crystal  symmetry  case  functional  calculated smallest direct gap [eV]
C6Cl4Te6Ru2  C2/m, No. 12  at 2 GPa  r2SCAN+rVV10  1.298